DFT results

Within PBEsol on HSE06 geometries, an N dangling bond (backed by two Si and one Ga) (charge +1; 1.3 Å into the amorphous Si3N4 from the interface at the metal face (0001) of Al0.25Ga0.75N; nearest its centre are N at 0.0 Å, Si at 1.7 Å and Si at 1.8 Å) in a stack of Si3N4 on polar-face Al0.25Ga0.75N (remark: atoms' shifts narrowly missed their lab check; one small model of the interface; includes a wider rearrangement of the stack) is found to have a defect-induced initial-state N 1s CLS of a single atom at 2.9 Å from the centre of the defect of 0.36 eV, a defect-induced N 1s XPS binding energy shift in the initial-state approximation for an atom located 3.0 Å from the center of the defect, ranked 3rd of the 3 types there in descending order of value of -0.07 eV, an initial-state N 1s BE shift due to the defect for the atom with the 2nd highest of 3 distinct values 3.0 Å from its center of 0.09 eV, an initial-state N 1s BE shift due to the defect for the atom with the highest of 3 distinct values 3.0 Å from its center of 0.25 eV, a defect-induced initial-state Ga 2p CLS of a single atom at 3.1 Å from the centre of the defect of 0.81 eV and a defect-induced initial-state N 1s CLS of a single atom at 3.1 Å from the centre of the defect of 0.09 eV.
A Si dangling bond (backed by three N) with Sb in place of the Si (charge -2; 6.5 Å into the amorphous Si3N4 from the interface; nearest its centre are Sb at 0.0 Å, N at 2.1 Å and N at 2.2 Å) in a stack of SiO2 on Si3N4 was studied in PBEsol on HSE06 geometries (remark: atoms' shifts narrowly missed their lab check; one small model of the interface; the defect has rebonded away from its first site), where its defect-induced N 1s XPS binding energy shift in the initial-state approximation for the one atom of the lower-valued of 2 types located 3.6 Å from the center of the defect equals -2.41 eV, its defect-induced N 1s core-level binding energy shift (initial-state approximation, single atom at 3.6 Å from the defect centre, higher-valued of 2 groups there) equals -0.96 eV and its defect-induced initial-state Si 2p CLS of a single atom at 3.8 Å from the centre of the defect equals -1.50 eV.